1. WMo3Se7Te (Pm), neutral Se vacancy (site 7 of 7), 24-atom cell, from the pure elements: rVV10 E_f 2.81 eV
2. Hf7C3 (No. 166), neutral carbon monovacancy (VC) (site 2 of 2), 30-atom cell, Hf-rich: r2SCAN+SOC (remark: doubtful: it includes the strain energy of another functional's geometry) E_f 0.43 eV
3. SrLaIr (No. 156), neutral lanthanum self-interstitial (La_i), 27-atom cell, from the pure elements: GAM (remark: doubtful: it includes the strain energy of another functional's geometry) E_f 0.98 eV
4. Sn4GeSi7 (No. 8), neutral tin monovacancy (VSn) (site 4 of 4), 36-atom cell, from the pure elements: vdW-DF-cx (remark: doubtful: it includes the strain energy of another functional's geometry) E_f 0.42 eV
5. GaAl6PAs6 (No. 160), neutral phosphorus on the aluminum site (PAl) (site 5 of 6), 42-atom cell, from the pure elements: HSE06 hybrid DFT (remark: doubtful: it includes the strain energy of another functional's geometry) E_f 3.31 eV
6. CaPtP (No. 164), neutral phosphorus monovacancy (VP), 54-atom cell, from the pure elements: PET-OMat-S (machine-learned potential) E_f 2.52 eV
7. Hf3ZrS2Se6, neutral hafnium monovacancy (VHf) (site 1 of 3) in a sheet, 36-atom cell, from the pure elements: MACE-MPA-0+D3(BJ) (machine-learned potential) (remark: doubtful: the cell, or its vacuum, may be too small for this result) E_f 6.66 eV
8. In3AlP2Sb2 (No. 42), neutral aluminum self-interstitial (Al_i), 32-atom cell, from the pure elements: r2SCAN+SOC (remark: doubtful: it includes the strain energy of another functional's geometry) E_f 2.35 eV
9. LaCu2Bi2S2O4 (No. 139), neutral sulfur monovacancy (VS), 33-atom cell, from the pure elements: r2SCAN+D3(BJ) E_f 1.77 eV
10. Mg2Pd3Sn2 (No. 160), neutral tin monovacancy (VSn) (11-fold site), 28-atom cell, from the pure elements: PET-OMAD-S (machine-learned potential) E_f 2.14 eV
11. In5GaP6 (Cm), neutral In vacancy (site 3 of 5), 36-atom cell, from the pure elements: r2SCAN+D3(BJ) E_f 4.92 eV
12. La2Co3PtAs4 (No. 115), neutral cobalt monovacancy (VCo) (4-fold site), 30-atom cell, from the pure elements: DFT (PBEsol) E_f 0.09 eV
13. MnPd9Ni2 (P4/mmm), neutral Mn-on-Ni antisite, 48-atom cell, from the pure elements: r2SCAN meta-GGA E_f -1.57 eV
14. Ta2RuNiSi2 (R3m), neutral Si-on-Ni antisite, 24-atom cell, from the pure elements: SevenNet-0 (machine-learned potential) E_f 1.31 eV
15. Ag2AlAsS4 (No. 1), neutral helium in an interstitial position (He_i), 32-atom cell, from the pure elements: BEEF-vdW (remark: doubtful: it includes the strain energy of another functional's geometry) E_f 0.71 eV
16. Cd2HgZnS4 (No. 1), neutral sulfur monovacancy (VS) (next to 3 Cd and 1 Zn), 32-atom cell, from the pure elements: r2SCAN+SOC (remark: doubtful: it includes the strain energy of another functional's geometry) E_f 2.72 eV